Calculated properties

## LaSc2S3 (space group P-3m1, No. 164)
DFT (r2SCAN) results
near-Fermi-level density of states (DOS, window half-width ≈ 0.2 eV): 0.516 states/eV per atom
Drude ħω_p (rms average over x, y and z): 5.268 eV
ab-plane unscreened plasma frequency: 5.100 eV
Drude ħω_p (c-axis component): 5.590 eV
direction-averaged ρλ: 12.03 10⁻¹⁶ Ω m²
basal-plane ρλ: 12.58 10⁻¹⁶ Ω m²

## Ag2S (space group Cmcm, No. 63)
hybrid DFT (HSE06) results
remark: doubtful: it relaxed to a cell whose proportions differ from the given one's by over 8%
computed minimum direct band gap: 1.876 eV
experiment: Ag2S (α, acanthite, P21/c): band gap 0.9 eV (300 K, direct)

## SnZrSe3Te (space group P3m1, No. 156)
r²SCAN+rVV10 results
theoretical density: 5.827 g/cc
mean distance to the closest neighbouring atom: 2.739 Å
a-axis lattice constant: 3.855 Å
c lattice constant: 12.72 Å
avg. NN distance at the Sn site (6 neighbors): 2.723 Å

## Ca2LaBiO6 (space group C2/m)
DFT (r2SCAN) results
conduction-band effective mass: 0.59 mₑ